Computed values

According to HSE06, Ni(Au) (site 1 of 2) in Au3Ag12Cu (P4/mmm) (on 1 of 6 sublattice sites) has a N(E) within ~0.4 eV of EF of 0.257 states/eV per atom.